Rb2N2O3S3 (Pm) by AM05 → m_e* 1.25 m_0